Simulation summary

1. Ta3NbW2Ag2 (Pmm2): LDA (remark: doubtful: it includes the strain energy of another functional's geometry) ΔHf 0.18 eV atom⁻¹
2. monoclinic Ag4CuIn3 (P2/m): PET-OMat-S (machine-learned potential) ΔHf 0.02 eV atom⁻¹